DFT results

* Al1 Ga6 O12 Sc1 in P1, +0.75% biaxial strain in the (001) plane: HSE06 calculated smallest direct gap 4.307 eV
* ordered Ge0.125Si0.875C in R3m: PBE hole mass (harmonic mean over directions) 0.614 m_e
* Bi2 Fe1 La1 O6 in R3: PET-OMat-S (machine-learned potential) (remark: without LO-TO splitting) highest zone-center phonon frequency 553 cm-1
* ordered HgS0.8Te0.2 in I-4m2: PET-OMat-S (machine-learned potential) volume 29 Å³/atom
* B2 NiZn, -3.6% uniaxial strain along [001]: r²SCAN (remark: without LO-TO splitting) highest zone-center phonon frequency 252 cm-1
* Mo2 Se8 Ta1 W1 in Pmm2, +1% biaxial strain in the (010) plane: PBE+D3(BJ) volume 20 Å³/atom
* ordered Ba0.5Sr0.5TiO3 in Imm2: RPBE (remark: doubtful: it includes the strain energy of another functional's geometry) formation energy -2.9 eV/atom
* CsI in Fm-3m: PBEsol density 3.860 g/cm³, mean distance to the nearest neighbour 3.823 Å, lattice constant a 7.646 Å, mean distance from the I site to its 6 nearest neighbours 3.823 Å; vs observed: a = 7.66 Å (β, rock-salt); CsI (CsCl structure, Pm-3m): density = 4.525 g/cm³
* Al7 Co1 Ti4 in Imm2: EAM (force field) lowest optical phonon at the zone centre (negative if imaginary) 71.27 cm⁻¹
* B1 Fe1 V1 in P-62m: MS2 density of states within about 0.2 eV of the Fermi level 0.503 states/eV per atom, spin polarisation near the Fermi level 63.56 %
* WC-type CrC in P-6m2: PBEsol (remark: without LO-TO splitting) highest zone-center phonon frequency 632 cm-1
* AuAg9In2 in P4/mmm, +1.2% biaxial strain in the (100) plane: MACE-MPA-0 (machine-learned potential) volume 19 Å³/atom